an isolated slab with 8 metal-atom layers built from bulk P21/c HfO2 in the (-101) orientation (under -1.5% biaxial strain, clean surfaces) was studied in one-shot HSE06 on r²SCAN+rVV10 orbitals and geometries (remark: this method missed its lab check; the k-mesh can miss a band edge), where its ionization energy from the bulk VBM averaged over both surfaces equals 7.62 eV.
a free-standing (111) film of 5 cation layers cut from monoclinic (P21/c) Hf0.5Zr0.5O2 (Hf and Zr in alternate planes, with 6 H2O taken up on each face per 49 Å² cell) was studied in r²SCAN+rVV10 (remark: the same calculation in HSE06 missed its lab check; some molecules are loosely bound and turn easily; sensitive to the arrangement of H; the k-mesh can miss a band edge), where its IE from the bulk valence band edge (higher-E_vac face) equals 6.14 eV and its bulk-based ionization potential (IP) of the surface with lower E_vac equals 6.10 eV.
an antipolar o-ZrO2 (010) film (Pbca, freestanding, 6 cation layers thick) (indexed in a 10.1 × 5.3 × 5.1 Å basis, double-sided H2O adsorption, 2 per side per 51 Å² cell) was studied in r²SCAN+rVV10 (remark: not checked against measurements; sensitive to the arrangement of H; the k-mesh can miss a band edge), where its ionisation energy (mean of both faces) equals 7.09 eV, its electron affinity referenced to the mean vacuum level of the two surfaces equals 2.85 eV and its calculated bandgap energy (counting any surface states) equals 4.23 eV.
Within r²SCAN+rVV10, a free-standing (001) film of 6 cation layers cut from brookite (Pbca) TiO2 (indexed on a 9.2 × 5.4 × 5.1 Å cell, with 5 H2O taken up on each face per 50 Å² cell) (remark: the same calculation in HSE06 missed its lab check; some molecules are loosely bound and turn easily; sensitive to the arrangement of H; the k-mesh can miss a band edge) is found to have an IE from the bulk valence band edge (higher-E_vac face) of 6.72 eV and a bulk-based ionization potential (IP) of the surface with lower E_vac of 5.98 eV.